At the r2SCAN-D4//ωB97X-D3(BJ) level, gaseous NiO (name: nickel monoxide) (remark: the singlet is spin-contaminated, so the true gap is probably about twice this) shows a relative electronic energy of the singlet (triplet = 0) of 0.51 eV. At the B2GP-PLYP-D3(BJ)//ωB97X-D3(BJ) level, gaseous TaI2⁻ (triplet, anion of: tantalum diiodide) (remark: the singlet is spin-contaminated, so the true gap is probably about twice this; a ground state's spin is unsure) shows a relative electronic energy of the singlet (triplet = 0) of 0.27 eV.